DFT results

When the reaction CuI* + BH2* → Cu* + BH2I* on Cu(111) is calculated with rev-vdW-DF2 (remark: this method missed its lab check; no saddle was found on the path; a reactant or product has no intact minimum), the proposed-path barrier height with the reactants adsorbed far apart as the zero of energy is 0.23 eV.
We ran RPBE//rev-vdW-DF2 on the step in which adsorbed MoI2 and adsorbed H react to give adsorbed MoI and adsorbed HI on Mo(111) (remark: a much lower path may exist; no saddle was found on the path) and found that its proposed-path barrier height with the reactants adsorbed far apart as the zero of energy is 2.83 eV.